Simulation summary

1. ferroelectric orthorhombic ZrO2, Li(Zr): DFT-r2SCAN (remark: this charge state isn't settled) net atomic charge of Li from Bader analysis, defect charge state +2 0.90 e